Calculated properties

formula & symmetry & theory & net magnetization [μB per atom] \\
\hline
YNi$_{3}$Al$_{2}$ & P6/mmm, no. 191 & r2SCAN & 0.00 \\